Simulation summary

We ran r2SCAN on Mo2Si (Fddd, no. 70) and found that its blueshift of the highest-frequency Raman-active mode under 1% linear compression is 25.6 1/cm.
We ran HSE06 with spin-orbit coupling where it matters, averaged at 300 K, over all directions on hexagonal ZnTe (P63mc, no. 186) and found that its direction-averaged hole mass from HSE06 is 0.49 m₀. Experiment gives ZnTe (F-43m) a hole mass of 0.65 m_e (298 K).
When Sc3Rh2Ga9 (Immm, no. 71) is calculated with a learned potential, at 300 K with vibrations, on a structure that the potential relaxed and DFT didn't, the volume at 300 K from a machine-learned potential including vibrational effects is 16.55 A^3/atom.
We ran HSE06 on Cs2Bi2O5 (Imma, no. 74) and found that its V/N is 18.8 A^3/atom.
When GdOCl (P4/nmm, no. 129) is calculated with r2SCAN, the bulk modulus K is 81 GPa.
We ran HSE06 on rhombohedral Sb2Se3 and found that its calculated band gap is 0.38 eV. In experiments on Sb2Se3 (phase not stated), the band gap is 1.2 eV (direct, approximate value).
We ran r2SCAN on the (20-1) surface plane of Ag2In2TeS3 (C2, no. 5) and found that its surface energy is 0.35 J m-2.
We ran HSE06+D3 on chalcopyrite BeGeP2 and found that its total magnetic moment per atom is 0.00 μ_B/atom.
We ran r2SCAN on SmNi4As2 (P42/mnm, no. 136) and found that its V/N is 14.2 A^3/atom.
When SrHfSiO5 (C2/c, no. 15) is calculated with r²SCAN+rVV10, the G is 49 GPa and the modulus of elasticity in tension is 130 GPa.
We ran HSE06 on Cr2F5 (C2/c, no. 15) and found that its calculated minimum vertical gap between the valence and conduction bands is 2.61 eV.
We ran r2SCAN on Pr2TiO5 (Pnma, no. 62) (remark: 4f moments left out) and found that its total magnetic moment per atom is 0.00 μ_B/atom.
We ran r2SCAN on YS (Pm-3m) and found that its calculated band gap is 0.00 eV. In the lab, YS (Fm-3m) shows a band gap of 0 eV (a metal, no gap).
We ran r²SCAN with the gap of HSE06, with independent particles on orthorhombic perovskite CaZrS3 and found that its optical constant k of the film at 365 nm is 1.49 and its film refractive index at 365 nm is 3.60.
We ran r2SCAN on the (110) surface plane of Sc4Zn3Ga (Im-3m, no. 229) and found that its surface energy is 1.44 J m-2.
We ran r2SCAN on the (100) surface of Fe6BC (Pmc21) and found that its workfunction is 4.67 eV.
We ran r²SCAN+rVV10 on LaGaSn (Cmcm, no. 63) and found that its total magnetic moment per atom is 0.00 μ_B/atom.
When Y2InSn3 (Amm2, no. 38) is calculated with r²SCAN, from the Fermi surface, the average plasma frequency is 4.58 eV.
We ran r2SCAN on the (10-1) surface plane of CuV2O6 (P-1, no. 2) and found that its surface energy is 0.44 J m-2.
When Na2SiO3 (Cmc21, no. 36) is calculated with r2SCAN, the ΔHf is -2.56 eV atom⁻¹. Experimentally, it has a formation enthalpy of -2.6973 eV/atom (orthorhombic, 298 K).
We ran r2SCAN on the (111) surface plane of cubic FeGe and found that its surface energy is 1.27 J m-2.
We ran r²SCAN+rVV10 on BiGaS3 (P21/m, no. 11) and found that its r2SCAN phonon thermal conductivity in the a direction at 300 K from Boltzmann transport theory is 1.05 W m-1 K-1, its κ_lat,b (300 K, BTE, r2SCAN) is 6.43 W m-1 K-1, its phonon mean-free-path at a normalised accumulated thermal conductivity of 0.5 at 300 K (Peierls–Boltzmann equation, r²SCAN) is 29.6 nm, its κL (avg., isotopically pure, 300 K, r2SCAN-BTE) is 3.18 W m-1 K-1, its r2SCAN BTE 4ph share of heat-carrying phonon scattering at T = 300 K is 9.6 % and its r2SCAN Boltzmann-transport lattice thermal conductivity κl along the best-conducting direction at 300 K is 6.43 W m-1 K-1.
We ran r²SCAN+rVV10 on the (111) surface of LiLuW2O8 (P2/c) and found that its surface energy is 0.83 J m-2.
When Ba5Sb2O2 (P4/mmm, no. 123) is calculated with r²SCAN+rVV10, the bulk modulus K is 42 GPa.
We ran r2SCAN on BaZnGa (P-6m2, no. 187) and found that its bulk modulus K is 37 GPa.
When the (31-1) surface plane of Zn2Sn2SbP3 (C2, no. 5) is calculated with r2SCAN (remark: may be polar), the surface energy is 0.73 J m-2.
When the (013) surface plane of TiRhAs (Pnma, no. 62) is calculated with PBEsol, the workfunction is 4.24 eV.
We ran r2SCAN on CaRhGa6 (P4/mmm, no. 123) and found that its line resistivity at 8 nm linewidth and 300 K (square cross-section, r2SCAN with any spin-orbit coupling correction) is 31.0 μΩ·cm, its Drude relaxation time at 300 K (r2SCAN, with any spin-orbit correction) is 7.1 fs, its phonon contribution to the resistivity at 77 K from Ziman's formula with the r2SCAN functional and any spin-orbit coupling (SOC) correction is 4.20 μΩ·cm, its plasma frequency ωp (r²SCAN, with any spin-orbit correction) is 5.66 eV, its phonon-limited TCR at 300 K (r2SCAN, including any SOC correction) is 0.350 % per K and its electrical resistivity anisotropy ratio (max/min) is 1.64.
When Al2Te3 (Cc) is calculated with Boltzmann equation in r²SCAN, the off-diagonal share of the lattice thermal conductivity at 300 K from r2SCAN Boltzmann transport is 1.59 %, the ratio of the largest to the smallest principal lattice thermal conductivity at 300 K calculated with r2SCAN is 1.59, the lowest directional κL at 300 K (r2SCAN) is 2.68 W m-1 K-1, the mean fractional phonon linewidth ⟨Γ/ω⟩ at T = 300 K from r²SCAN is 0.9 % and the average lattice thermal conductivity at 300 K from the Boltzmann transport equation with r2SCAN is 3.27 W m-1 K-1.
We ran Boltzmann equation in r²SCAN+rVV10, with W's mass set to 96 on HfW2O8 (C2/m, no. 12) (temperature: 300, mass of: W, mass: 96.0) and found that its orientation-averaged phonon thermal conductivity at 300 K from the Boltzmann transport equation using r²SCAN and a modified mass for one element is 3.66 W m-1 K-1, its phonon thermal conductivity κph in the highest-κ direction at 300 K, from the Boltzmann equation with r2SCAN and a modified mass for one element is 4.65 W m-1 K-1, its smallest principal component of the lattice thermal conductivity tensor at 300 K from the Boltzmann transport equation with r²SCAN and a modified mass for one element is 2.01 W m-1 K-1, its κ_lat anisotropy ratio (max/min) at 300 K from the r2SCAN phonon BTE with mass substitution on a single element is 2.31, its isotopically pure average lattice thermal conductivity at 300 K (r2SCAN, BTE, one element's mass changed) is 3.66 W m-1 K-1 and its average frequency-normalised phonon broadening at 300 K from Boltzmann transport in r2SCAN with a modified mass for one element is 3.46 %.
When GdTiTaO6 (P312, no. 149) is calculated with r2SCAN, the bulk modulus K is 164 GPa.
When Rb3Y(BO3)2 (Pnnm) is calculated with r²SCAN+rVV10, the total magnetic moment per atom is 0.00 μ_B/atom.